DFT results

Crystal & Symmetry & Case & Theory & Remark & ¹⁷O isotropic hyperfine coupling constant [MHz] & Anisotropic ¹⁷O hyperfine coupling constant b (A∥ = a + 2b) [MHz] & e²qQ/h for ¹⁷O [MHz] & η$_Q$ & net spin within the atom's Voronoi cell [electrons] & Atomic s spin population ρ$_s$ (PAW sphere) [electrons] \\
\hline
alpha-Al$_2$O$_3$ & R-3c & Ir substitutional on Al, charge -2, spin 1, about C3 symmetry, nucleus: O with 3 Al at 1.78 to 1.91 Å and 1 Ir at 2.32 Å, 2.32 Å from the atom with the most spin, mean of 3 alike & DFT-HSE06 & this charge is never the stable one & -39.9 & -6.16 & 2.26 & 0.68 & 0.080 & 0.009 \\